PET-OMat-S (machine-learned potential) run on Co2MnHf3 (P-3m1) finished: formation energy = -0.35 eV per atom